short-circuited Al(111)/wurtzite AlN(0001)/Al(111) capacitor, 8 cation planes thick, fcc Al strained to fit the film, abrupt single-domain model, polarized from bottom to top, with one N vacancy in the layer of cation plane 4 from the bottom, one per 58 Å², neutral cell by PBEsol with a finer k-mesh on r²SCAN+rVV10 geometries (remark: not checked against measurements; an electrode reconstructed) -> vacancy formation energy (relative to N2 at 0 K, uncorrected) 5.28 eV
α-cristobalite SiO2(101) with 4.9 single silanols per nm², band of the O-H stretch of hydrogen-bonded OH bonded to Si (one mode per cell) at the reacting site after the step O-SiMe3* + HfCl4 → O-HfCl3* + SiMe3Cl (earlier: SiMe3(NMe2) binds at O-H and loses NMe2 as HNMe2), 1.6 nm² cell by r²SCAN+rVV10 (remark: such values missed their lab check in r2SCAN+rVV10; the product may have lower forms) -> harmonic wavenumber 3635 cm-1, harmonic wavenumber with D in place of H 2648 cm-1
Ir_i in a-SiOCN:H (11% H), charge +2, Fermi level at the gap centre, ⟨lowest-energy site⟩ averaged over the simulation cells by HSE06 on r²SCAN geometries (remark: not checked against measurements; the glass is a bond-switching model) -> solution energy (against a free Ir atom) -0.57 eV
RhSi (Pnma), Al migration by the vacancy mechanism, on Si's site, paired with a vacancy of Si, axes b < a < c, rich limits set by the pure elements or spontaneous vacancies, ignoring other compounds by RPBE on r²SCAN geometries (remark: the same calculation in r2SCAN missed its lab check; diffusion in real samples may be far faster) -> activation energy of diffusion with equilibrium vacancies (Rh-rich) 2.00 eV, activation energy of diffusion with equilibrium vacancies (Si-rich) 3.58 eV
gaseous MgEtCl, name: chloro(ethyl)magnesium by binary-encounter-Bethe (BEB) theory on G0W0 levels//ωB97X-D3(BJ) (remark: not checked against measurements) -> total electron-impact ionization cross section at 70 eV 12.7 Å², total electron-impact ionization cross section at 100 eV 12.0 Å², total electron-impact ionization cross section at 200 eV 9.09 Å², total electron-impact ionization cross section at 500 eV 5.14 Å², total electron-impact ionization cross section at 1000 eV 3.07 Å²
O diffusion along the coincidence interface of Mo(110) with N-terminated TiN(111), matched at 14:13 surface cells, rotated by 0.8°, TiN strained by 0.2% and -2.7% by RPBE (remark: the same calculation in r2SCAN missed its lab check; an idealized interface) -> activation energy including any defect formation (along [-111]) 1.60 eV, activation energy including any defect formation (along [1-12]) 1.60 eV
fluorite CeO₂, Se replacing O (Se_O) by r²SCAN -> Bader charge of the Se atom (defect charge +6) 1.97 e, Bader charge of the Se atom (defect charge 0) -0.68 e
amorphous In-Ga-Zn oxide (In:Ga:Zn = 1:1:4), Zn atom (neighbours O at 1.96, 2.04, 2.04 and 2.50 Å; H at 1.68 Å; nearest metal Zn at 2.94 Å; 1.68 Å from the defect) at an O vacancy holding two H (charge 0; as two H on metals; the missing O was bonded to 2 In and 2 Zn; nearest metals In at 2.0 Å, Zn at 2.1 Å, Zn at 2.2 Å, In at 2.9 Å and Ga at 3.1 Å) by r²SCAN (remark: not checked against measurements; a learned potential made the glass; with the core hole its sign may differ) -> initial-state Zn 1s binding-energy shift (relative to its element's mean in the defect-free film) 0.62 eV, initial-state Zn 1s binding-energy shift (relative to the same atom without the defect) 0.44 eV